Simulation summary

With GGA-PBEsol, we obtain for a (110) slab of Mo2GeSi3 (P4mm, No. 99) (6.8-Å-thick slab) a density of states within about 0.2 eV of the Fermi energy of 0.727 states/eV per atom.
With PET-OMat-S (machine-learned potential), we obtain for PrRu2P2 (I4/mmm, No. 139) a V/N of 17.0 Å³/atom.